Calculated properties

RPBE predicts that NiSi (Pnma) (MnP-type structure, axes b < a < c, in uniaxial strain normal to (010), lateral lattice held) (remark: not checked against measurements; not well converged with the k-mesh, so an early peak may not be real; in r2SCAN an instability sets in before the peak) has a σ_ideal (uniaxial strain, first true-stress peak) of 30.8 GPa and an engineering strain at the peak of the tensile stress–strain curve of 33.8 %.
r²SCAN gives RuSi (Pm-3m) (in uniaxial strain normal to (110), lateral lattice held) (remark: not checked against measurements; in r2SCAN an instability sets in before the peak) a σ_ideal (uniaxial strain, first true-stress peak) of 36.7 GPa, an engineering strain at the peak of the tensile stress–strain curve of 21 % and an ideal strength σ_max normalised to the longitudinal elastic modulus of 0.088.